Ba2NiPd3Sn4 in P-4m2, No. 115 was studied in r2SCAN meta-GGA, where its electric field gradient V_zz at Ba equals 1.09 ×10²¹ V/m², its quadrupole asymmetry parameter for barium equals 0.76, its Ba quadrupolar coupling constant C_Q (absolute value) equals 6.24 MHz, its highest NQR transition frequency for Ba equals 3.41 MHz and its electric field gradient V_zz at Ni equals -0.02 ×10²¹ V/m².

Within r2SCAN meta-GGA, MgRuSc2 in P4/mmm, No. 123 is found to have an electric field gradient V_zz at Sc of 1.21 ×10²¹ V/m², a quadrupole asymmetry parameter for scandium of 0.00, a Sc quadrupolar coupling constant C_Q (absolute value) of 6.41 MHz, a highest NQR transition frequency for Sc of 1.37 MHz, an electric field gradient V_zz at Mg of -0.09 ×10²¹ V/m² and a quadrupole asymmetry parameter for magnesium of 0.00.

Within r²SCAN+U, CuLa2O6Ti in P21/c, No. 14 is found to have an electric field gradient V_zz at La of -11.9 ×10²¹ V/m², a quadrupole asymmetry parameter for lanthanum of 0.70, a La quadrupolar coupling constant C_Q (absolute value) of 59.3 MHz, a highest NQR transition frequency for La of 12.1 MHz, an electric field gradient V_zz at Cu of 23.1 ×10²¹ V/m² and a quadrupole asymmetry parameter for copper of 0.15.

B2Mn2Rh5Sn in P4/mbm, No. 127 was studied in r2SCAN meta-GGA, where its electric field gradient V_zz at B equals 0.32 ×10²¹ V/m², its quadrupole asymmetry parameter for boron equals 0.43, its B quadrupolar coupling constant C_Q (absolute value) equals 0.315 MHz and its highest NQR transition frequency for B equals 0.162 MHz.

Au3Nb12Ru in Pmmm, No. 47 was studied in r2SCAN meta-GGA, where its electric field gradient V_zz at Ru equals 0.54 ×10²¹ V/m², its quadrupole asymmetry parameter for ruthenium equals 0.19, its Ru quadrupolar coupling constant C_Q (absolute value) equals 6.03 MHz and its highest NQR transition frequency for Ru equals 1.80 MHz.

Ba2YFeO5 in P21/c was studied in r²SCAN+U, where its electric field gradient V_zz at Y equals 8.85 ×10²¹ V/m², its quadrupole asymmetry parameter for yttrium equals 0.34, its electric field gradient V_zz at Fe equals -3.61 ×10²¹ V/m² and its quadrupole asymmetry parameter for iron equals 0.84.

Within r²SCAN+rVV10, BaTeS3 in Pna21 is found to have an electric field gradient V_zz at Ba of -1.95 ×10²¹ V/m², a quadrupole asymmetry parameter for barium of 0.70, a Ba quadrupolar coupling constant C_Q (absolute value) of 11.1 MHz, a highest NQR transition frequency for Ba of 6.00 MHz, an electric field gradient V_zz at Te of -30.5 ×10²¹ V/m² and a quadrupole asymmetry parameter for tellurium of 0.06.

Ba3Si in Pnma, No. 62 was studied in r²SCAN+rVV10, where its electric field gradient V_zz at Si equals -1.15 ×10²¹ V/m² and its quadrupole asymmetry parameter for silicon equals 0.92.

Within r2SCAN meta-GGA, Ag2BaIn3 in Cmcm, No. 63 is found to have an electric field gradient V_zz at Ba of 5.33 ×10²¹ V/m², a quadrupole asymmetry parameter for barium of 0.92, a Ba quadrupolar coupling constant C_Q (absolute value) of 30.4 MHz, a highest NQR transition frequency for Ba of 17.2 MHz, an electric field gradient V_zz at Ag of 3.40 ×10²¹ V/m² and a quadrupole asymmetry parameter for silver of 0.65.

Within r2SCAN meta-GGA, Ni3Ti2Zn in P-3m1, No. 164 is found to have an electric field gradient V_zz at Zn of 0.46 ×10²¹ V/m², a quadrupole asymmetry parameter for zinc of 0.05, a Zn quadrupolar coupling constant C_Q (absolute value) of 1.35 MHz and a highest NQR transition frequency for Zn of 0.404 MHz.

Within r²SCAN+rVV10, C10H12O4N2 in P-1, No. 2 is found to have an electric field gradient V_zz at N of -7.41 ×10²¹ V/m², a quadrupole asymmetry parameter for nitrogen of 0.38, a N quadrupolar coupling constant C_Q (absolute value) of 3.66 MHz and a highest NQR transition frequency for N of 3.09 MHz.

Within r2SCAN meta-GGA, Ba2Sr3Ca2 in C2/m is found to have an electric field gradient V_zz at Ba of 2.45 ×10²¹ V/m², a quadrupole asymmetry parameter for barium of 0.71, a Ba quadrupolar coupling constant C_Q (absolute value) of 14.0 MHz, a highest NQR transition frequency for Ba of 7.57 MHz, an electric field gradient V_zz at Ca of 0.18 ×10²¹ V/m² and a quadrupole asymmetry parameter for calcium of 0.22.

Within r2SCAN meta-GGA, SmIr2Si2 in I4/mmm is found to have an electric field gradient V_zz at Si of 0.88 ×10²¹ V/m² and a quadrupole asymmetry parameter for silicon of 0.00.

Within r2SCAN meta-GGA, Sr4CdF10 in I4/m is found to have an electric field gradient V_zz at Sr of 1.08 ×10²¹ V/m², a quadrupole asymmetry parameter for strontium of 0.79, a Sr quadrupolar coupling constant C_Q (absolute value) of 7.97 MHz, a highest NQR transition frequency for Sr of 1.26 MHz, an electric field gradient V_zz at Cd of 0.064 ×10²¹ V/m² and a quadrupole asymmetry parameter for cadmium of 0.00.

Within r2SCAN meta-GGA, FeSb2Ti6 in P-62m, No. 189 is found to have an electric field gradient V_zz at Fe of 7.91 ×10²¹ V/m², a quadrupole asymmetry parameter for iron of 0.00, an electric field gradient V_zz at Sb of 6.34 ×10²¹ V/m², a quadrupole asymmetry parameter for antimony of 0.00, a Sb quadrupolar coupling constant C_Q (absolute value) of 83.2 MHz and a highest NQR transition frequency for Sb of 25.0 MHz.

Within r²SCAN+rVV10, Br2Cl2Cs2Sr in I4/mmm, No. 139 is found to have an electric field gradient V_zz at Cl of -1.11 ×10²¹ V/m², a quadrupole asymmetry parameter for chlorine of 0.92, a Cl quadrupolar coupling constant C_Q (absolute value) of 2.19 MHz and a highest NQR transition frequency for Cl of 1.24 MHz.

Lu2MoO6 in C2/c, No. 15 was studied in r2SCAN meta-GGA, where its electric field gradient V_zz at Mo equals 9.21 ×10²¹ V/m², its quadrupole asymmetry parameter for molybdenum equals 0.93, its Mo quadrupolar coupling constant C_Q (absolute value) equals 4.90 MHz and its highest NQR transition frequency for Mo equals 1.31 MHz.

Within r2SCAN meta-GGA, CdF6HgTl2 in C2/m, No. 12 is found to have an electric field gradient V_zz at Tl of -3.46 ×10²¹ V/m², a quadrupole asymmetry parameter for thallium of 0.49, an electric field gradient V_zz at Cd of -1.50 ×10²¹ V/m² and a quadrupole asymmetry parameter for cadmium of 0.33.

Within r2SCAN meta-GGA, Ag6Al2In in C2/c, No. 15 is found to have an electric field gradient V_zz at In of 3.07 ×10²¹ V/m², a quadrupole asymmetry parameter for indium of 0.46, an In quadrupolar coupling constant C_Q (absolute value) of 57.4 MHz, a highest NQR transition frequency for In of 9.39 MHz, an electric field gradient V_zz at Al of 0.48 ×10²¹ V/m² and a quadrupole asymmetry parameter for aluminum of 0.64.

Hf4SnSb7 in Pm was studied in r2SCAN meta-GGA, where its electric field gradient V_zz at Sn equals -27.1 ×10²¹ V/m² and its quadrupole asymmetry parameter for tin equals 0.02.

Within r2SCAN meta-GGA, CrN3Zn2 in Cmc21, No. 36 is found to have an electric field gradient V_zz at Zn of -1.64 ×10²¹ V/m², a quadrupole asymmetry parameter for zinc of 0.34, a Zn quadrupolar coupling constant C_Q (absolute value) of 4.83 MHz, a highest NQR transition frequency for Zn of 1.42 MHz, an electric field gradient V_zz at Cr of -3.75 ×10²¹ V/m² and a quadrupole asymmetry parameter for chromium of 0.08.

Within r2SCAN meta-GGA, olivine-type GeNaO4Tb is found to have an electric field gradient V_zz at Na of 1.24 ×10²¹ V/m², a quadrupole asymmetry parameter for sodium of 0.31, a Na quadrupolar coupling constant C_Q (absolute value) of 3.11 MHz, a highest NQR transition frequency for Na of 1.58 MHz, an electric field gradient V_zz at Ge of 6.14 ×10²¹ V/m² and a quadrupole asymmetry parameter for germanium of 0.98.

AgB2Rh5Sc2 in P4/mbm, No. 127 was studied in r2SCAN meta-GGA, where its electric field gradient V_zz at Sc equals 1.61 ×10²¹ V/m², its quadrupole asymmetry parameter for scandium equals 0.96, its Sc quadrupolar coupling constant C_Q (absolute value) equals 8.55 MHz, its highest NQR transition frequency for Sc equals 1.65 MHz, its electric field gradient V_zz at B equals 0.48 ×10²¹ V/m² and its quadrupole asymmetry parameter for boron equals 0.45.

Within r2SCAN meta-GGA, Au5MgSb in P4/mmm, No. 123 is found to have an electric field gradient V_zz at Mg of -0.11 ×10²¹ V/m², a quadrupole asymmetry parameter for magnesium of 0.00, a Mg quadrupolar coupling constant C_Q (absolute value) of 0.505 MHz, a highest NQR transition frequency for Mg of 0.152 MHz, an electric field gradient V_zz at Sb of 8.65 ×10²¹ V/m² and a quadrupole asymmetry parameter for antimony of 0.00.